F_i at the CoSi2(111)/Ru(0001) CSL interface (Si-terminated CoSi2), 1 solute per 0.86 nm², 7:13 surface unit cell match, twist angle 5.2°, Ru strain 2% and 2% / r2SCAN (remark: not checked against measurements; an idealized interface, with no sites tried inside the Ru; the conductor would break within itself first) / free-surface segregation energy from its most stable form, which pushes one Co off its site into an interstice, in bulk CoSi2 (negative if bound) (solute on the Ru fracture surface) -2.58 eV